{"formula": "amorphous InGaZnO4 (a-InGaZnO4)", "case": "Ga atom (bonded to 5 O; 3.44 Å from the defect) at interstitial H (charge -1; as a hydroxyl; nearest metals Zn at 2.6 Å, Zn at 2.7 Å, In at 2.7 Å, In at 2.9 Å and Zn at 3.4 Å)", "xc": "r²SCAN", "remark": "not checked against measurements; a learned potential made the glass; it may ionize in a larger cell; metals trap two of the electrons, and in HSE06 such forms are almost never as stable as charge +1; without the cell's charged background, about 0.2 eV higher per unit of positive charge; with the core hole its sign may differ", "initial-state gallium 1s core-electron binding energy minus its mean value in the film without defects [eV]": 0.01, "defect-induced initial-state shift in the Ga 1s binding energy of the same atom [eV]": -0.06}
{"formula": "the gas-phase abstraction Ni(tmeda)Cl2 + H → Ni(CH3N(CH2)CH2CH2N(CH3)CH3)Cl2 + H2", "case": "tmeda: tetramethylethylenediamine", "xc": "PBE0-D3(BJ)//ωB97X-D3(BJ)", "remark": "the same calculation in ωB97M-V missed its lab check on activation energies; spin-contaminated", "298 K activation enthalpy for the doublet channel measured from the separated-reactant asymptote [kJ/mol]": 39.4}
{"formula": "Sb-doped 4H-SiC (P6₃mc, 1.3×10²¹ cm⁻³, 2.78% of Si sites substituted)", "case": "periodic array of neutral dopants, site beside 4 C (quasi-cubic), at the undoped r2SCAN lattice, site symmetry 3m", "xc": "r²SCAN", "remark": "not checked against measurements; another form is close in energy, and other methods may prefer it", "Δ_SOC(E_F − E_C) for the undoped host with rigid bands at the same electron concentration n [eV]": 0.000}
{"formula": "Rh(111) (clean surface)", "case": "O atom (in C2CoNO3; bonded to N) of reacted Co(CO)3(NO) (split into C2CoNO3 (on Rh) and CO (on Rh)), adsorbed at a surface density of 1.01 × 10¹⁴ per cm²", "xc": "r2SCAN ΔSCF on r2SCAN+rVV10 geometries", "remark": "not checked against measurements; other products may be lower; a charge-transfer final state, so the main line may lie higher", "O 1s XPS chemical shift referenced to O bonded to N in the free Co(CO)3(NO) molecule after addition of the adsorbate-free surface's work function [eV]": -2.85, "final-state component ΔE_final of the O 1s shift from O bonded to N in Co(CO)3(NO) gas, after addition of the work function of the surface without adsorbate [eV]": -2.92}